Computed values

LaAg$_{3}$Si$_{2}$ (space group P6/mmm, #191) | r²SCAN (remark: doubtful: it includes the strain energy of another functional's geometry) | formation energy -0.09 eV per atom
Sr3ZrRuO7 (space group I4mm) | r²SCAN | formation energy -2.82 eV per atom
NaBiTi2O6 (space group P4mm) | rSCAN (remark: doubtful: it includes the strain energy of another functional's geometry) | formation energy -2.63 eV per atom
Ru$_{7}$Pt (space group Im$\bar{3}$m, #229) | PET-OMat-S (machine-learned potential) | formation energy 0.59 eV per atom
MgCdZn2O4 (space group P-42m) | SevenNet-0 (machine-learned potential) | formation energy -1.63 eV per atom
MgPbZr$_{2}$S$_{6}$ (space group Pmm2, #25) | GGA-PBEsol | formation energy -1.14 eV per atom
CdZn5O6 (space group P3m1) | GGA-PBEsol | formation energy -1.46 eV per atom
TaTiW$_{2}$ (space group Pmmm, #47) | optB88-vdW | formation energy -0.03 eV per atom
TaZrTi$_{2}$O$_{8}$ (space group Cmm2, #35) | WC (remark: doubtful: it includes the strain energy of another functional's geometry) | formation energy -3.11 eV per atom
dimanganese phosphide (space group P$\bar{6}$2m, #189) | WC (remark: doubtful: it includes the strain energy of another functional's geometry) | formation energy -0.54 eV per atom
ordered Ga$_{0.6}$Al$_{0.4}$Sb$_{0.4}$As$_{0.6}$ (space group R3m, #160) | r²SCAN (remark: doubtful: it includes the strain energy of another functional's geometry) | formation energy -0.33 eV per atom
ScBSb$_{2}$ (space group Amm2, #38) | SevenNet-0 (machine-learned potential) | formation energy -0.05 eV per atom
monocalcium silicate (space group R$\bar{3}$c, #167) | rSCAN | formation energy -3.13 eV per atom; vs lab value: CaSiO3 (wollastonite, P-1): formation enthalpy = -1631 kJ/mol (298.15 K)
magnesium monosulfide (space group P6$_{3}$mc, #186) | LDA | formation energy -1.52 eV per atom; vs lab value: MgS (Fm-3m): formation enthalpy = -346 kJ/mol (298.15 K)
YSc3Al2N6 (space group P3m1), P3m1 order with 25% unlike pairs | revTPSS (remark: doubtful: it includes the strain energy of another functional's geometry) | formation energy -1.62 eV per atom
ordered PtPdGe$_{0.5}$Si$_{0.5}$ (space group Cm, #8) | r²SCAN+SOC (remark: doubtful: it includes the strain energy of another functional's geometry) | formation energy -0.55 eV per atom
ordered CdSe$_{0.5}$Te$_{0.5}$ (space group P3m1, #156) | LDA | formation energy -0.43 eV per atom
LaYB$_{4}$C$_{4}$ (space group P4/m, #83) | GGA-PBEsol | formation energy -0.47 eV per atom
SnCdGe2N4 (space group Cm) | GGA-PBE (remark: doubtful: it includes the strain energy of another functional's geometry) | formation energy 0.26 eV per atom
Hf$_{3}$Co$_{3}$GeSi$_{2}$ (space group P$\bar{6}$2m, #189) | GGA-PBE | formation energy -0.73 eV per atom
MnFePd3Ni3 (space group P-4m2) | SevenNet-0 (machine-learned potential) | formation energy -0.05 eV per atom
Sm4Co3Hg8Ga8 (space group P4/mmm) | GGA-PBE | formation energy -0.25 eV per atom
SrPbTi2O6 (space group I-42m) | r²SCAN+rVV10 (remark: doubtful: it includes the strain energy of another functional's geometry) | formation energy -3.10 eV per atom
Pt$_{2}$Ge (space group P6$_{3}$/mmc, #194) | revPBE | formation energy -0.21 eV per atom